DFT results

Sn2Se3Te [P3m1] | r²SCAN+rVV10 | atomic volume 27.1 Å³/atom
Nb3GeO6 [P6322] | SevenNet-l3i5 (machine-learned potential) | atomic volume 13.9 Å³/atom
FePd2Ag [P4/mmm] | N12 | atomic volume 14.6 Å³/atom
HfSn4S8Se2 [C2/m], (001) in-plane biaxial strain of -3% | SevenNet-l3i5+D3(BJ) (machine-learned potential) | atomic volume 22.3 Å³/atom